{"compound": "monazite-type CaSO4", "method": "r2SCAN meta-GGA", "K0 [GPa]": 61, "experiment": "CaSO4 (anhydrite, Cmcm): bulk modulus = 56.1 GPa (adiabatic)"}
{"compound": "ThIr3B2", "space_group": "P6/mmm", "method": "r2SCAN meta-GGA", "K0 [GPa]": 269}
{"compound": "Mg2PtAuSnSb", "space_group": "R3m", "method": "DFT (PBEsol)", "K0 [GPa]": 88}
{"compound": "LaMoN3", "space_group": "R3c", "method": "r2SCAN meta-GGA", "K0 [GPa]": 150}
{"compound": "KInSb4", "space_group": "C2", "method": "r2SCAN+rVV10", "K0 [GPa]": 17}
{"compound": "W3SbO12(NO2)", "space_group": "R-3m", "method": "r2SCAN+U", "K0 [GPa]": 134}
{"compound": "SnBi6Sb2Se", "space_group": "R3m", "method": "r2SCAN+rVV10", "K0 [GPa]": 36}
{"compound": "Cu2HgSiTe2Se2", "space_group": "C2", "method": "r2SCAN+rVV10", "K0 [GPa]": 62}
{"compound": "ZnPt3O6", "space_group": "Cmmm", "method": "r2SCAN meta-GGA", "K0 [GPa]": 221}
{"compound": "Pd2P2O7", "space_group": "C2/c", "method": "r2SCAN meta-GGA", "K0 [GPa]": 62}
{"compound": "ordered K0.5Li0.5ZnAs", "space_group": "P-3m1", "method": "r2SCAN+rVV10", "K0 [GPa]": 43}
{"compound": "Os4GaGe3", "space_group": "R3", "method": "r2SCAN+rVV10", "K0 [GPa]": 222}
{"compound": "Hf4Ta5C6", "space_group": "Cm", "method": "r2SCAN meta-GGA", "K0 [GPa]": 245}
{"compound": "Ba4As2Se", "space_group": "I-42d", "method": "r2SCAN+rVV10", "K0 [GPa]": 35}
{"compound": "cubic SrVO3", "method": "r2SCAN meta-GGA", "K0 [GPa]": 198}
{"compound": "KNa11Al4F24", "space_group": "P1", "method": "r2SCAN meta-GGA", "K0 [GPa]": 57}